* gas-phase dissociative ionization e⁻ + Y(NH2)(OiPr)2 → Y(NH2)(OiPr)⁺ + OiPr + 2 e⁻: B2GP-PLYP-D3(BJ)//ωB97X-D3(BJ) (remark: not checked against measurements) thermochemical threshold at 0 K 10.33 eV
* beta-Ga₂O₃, nearest-neighbor N_O–Cl_O pair, charge +1, spin 1/2, on the O site with 3 Ga at a mean 1.91 Å and the O site with 3 Ga at a mean 1.87 Å, about C1 symmetry, nucleus: Ga with 4 O at 1.82 to 1.88 Å, 3.4 Å from the atom with the most spin: r²SCAN on HSE06 geometries e²qQ/h for ⁶⁹Ga 17.6 MHz, site spin magnetisation (Voronoi-cell integration) -0.001 electrons
* amorphous multicomponent oxide with In, Ga and Zn cations in a mole ratio of 3:2:1, In atom (neighbours O at 2.05, 2.11, 2.13, 2.13 and 2.64 Å; nearest metal In at 3.21 Å; 2.4 Å from the defect) at an O vacancy (charge +2; the missing O was bonded to 2 In, 1 Ga and 1 Zn; nearest metals In at 2.4 Å, In at 2.5 Å, Ga at 2.6 Å, Zn at 2.9 Å and Zn at 3.0 Å): LAK on r²SCAN geometries (remark: such values missed their lab check, which had only other elements; a learned potential made the glass) ¹¹⁵In quadrupole coupling C_Q (eQV_zz/h) -255 MHz, electric field gradient asymmetry parameter 0.40
* gaseous BEt3, name: triethylborane: G0W0@ωB97X-D3(BJ)//ωB97X-D3(BJ) (remark: not checked against measurements) E_B of occupied level 8 (numbered from the HOMO, degenerate levels grouped) 20.2 eV, E_B of occupied level 9 (numbered from the HOMO, degenerate levels grouped) 20.7 eV, E_B of occupied level 10 (numbered from the HOMO, degenerate levels grouped) 23.8 eV, E_B of occupied level 11 (numbered from the HOMO, degenerate levels grouped) 24.4 eV
* bare monoclinic HfO2(-111), band of the umbrella of CH3 bonded to Si (3 modes per cell) at the reacting site after the step SiMe3Cl → SiMe3* + Cl*, 1.3 nm² cell: rev-vdW-DF2 (remark: such values missed their lab check in r2SCAN+rVV10; the product may have lower forms) mean harmonic wavenumber weighted by IR intensity 1235 cm-1
* the reaction AlH(N(CH3)2)2* → Al(N(CH3)2)2* + H* on Al-terminated D023-ZrAl3(110): r²SCAN+rVV10//rev-vdW-DF2 (remark: this method puts whole depositions too far uphill) Δ_rE for separately adsorbed species 0.25 eV
* hexagonal InN, point defect La_In, defect charge q = 0, n_def = 1 × 10^20 cm^-3, T = 300 K, RTA solution: r²SCAN + T-matrix and Boltzmann transport (remark: this method missed its lab check) upper cutoff frequency for 50% of the cumulative phonon thermal conductivity 2.9 THz, mean free path below which phonons carry 50% of the heat 170 nm
* (111) face of bare platinum, ordered monolayer of the thiol C6H5F9S (R-SH → RS* + ½ H2, R = 1H,1H,2H,2H-perfluorohexyl), coverage 3 molecules nm⁻², 1 per surface cell: rev-vdW-DF2 (remark: not checked against measurements) monolayer formation energy per molecule from the uncoated substrate and the vapor (negative values favorable) -2.02 eV, ΔE_rxn per unit area (vs uncoated surface + gas, negative if exothermic) -6.0 eV/nm², substrate work function before coating 5.98 eV
* Er-doped polar orthorhombic ZrO₂ (Pca2₁) with Er on 6.25% of cation sites and charge-compensating vacancies on 1.56% of O sites, (001) thin film, in-plane biaxial strain +2%, one Zr₃₀Er₂O₆₃ quasirandom supercell, homogeneous ferroelectric switching along the polar/spacer layer-exchange path: r²SCAN+rVV10 (remark: not checked against measurements) reaction energy of polarization switching, E_final − E_initial, without dopant rearrangement 8.6 meV per formula unit, P_s = ΔP/2 along the c axis 40.9 μC cm⁻²
* rutile SnO2 (P42/mnm), Co on Sn's site, net spin 2 μB at charge +1 and 1 μB at charge 0: HISS + one-dimensional multiphonon theory with HSE06 coupling (remark: the spin is unsure; a lower electronic state was found; other routes probably dominate; such values missed their lab check badly, and real capture can be far faster) hole-capture cross section of the 0 charge state at 300 K, direct multiphonon process 1.3e-17 cm²
* amorphous multicomponent oxide with In, Ga and Zn cations in a mole ratio of 2:1:3, Zn atom (bonded to 4 O; 3.80 Å from the defect) at interstitial H (charge -1; as a hydroxyl; nearest metals Zn at 2.2 Å, In at 2.4 Å, In at 2.6 Å, Zn at 2.7 Å and Zn at 2.8 Å): LAK on r²SCAN geometries (remark: such values missed their lab check; a learned potential made the glass; it may ionize in a larger cell; metals trap two of the electrons, and in HSE06 such forms are almost never as stable as charge +1) C_Q(⁶⁷Zn) 23.2 MHz
* V2N (P-31m), O migration by the interstitial mechanism, in the fastest direction, within the (001) plane, under 1 bar of O2, as if the solution stayed dilute and no compound formed: RPBE + harmonic transition-state theory on rescaled r²SCAN geometries and vibrations (remark: not checked against measurements; one saddle of the network is mostly a move of host atoms, with an assumed prefactor; beyond the dilute limit, so only a formal value) log₁₀ of the permeability Φ (atoms m⁻¹ s⁻¹) at 100 °C 19.4, log₁₀ of the permeability Φ (atoms m⁻¹ s⁻¹) at 400 °C 18.4, log₁₀ of the permeability Φ (atoms m⁻¹ s⁻¹) at 800 °C 18.0